First-principles data

compound & space group & case & method & remark & isotropic ⁹¹Zr hyperfine coupling a [MHz] \\
\hline
monoclinic ZrO2 & P2_1/c & La replacing Zr paired with La replacing Zr (La_Zr–La_Zr), charge -1, spin 1/2, about C1 symmetry, nucleus: Zr with 7 O at 2.05 to 2.27 Å, 2.18 Å from the atom with the most spin & PBEsol on HSE06 geometries & this charge is never the stable one; the isotropic part is numerically unsure by about 3 MHz; the isotropic part lacks core polarization & 7.85 \\